Formula	Symmetry	Functional	Refractive index at long wavelengths	Electronic permittivity	Refractive index at 589 nm	Birefringence at long wavelengths	Birefringence at 589 nm	Abbe number
C6H12N2S2	P21/c	r2SCAN+rVV10 shifted to the HSE06 gap	1.77	3.14	1.80	0.117	0.129	40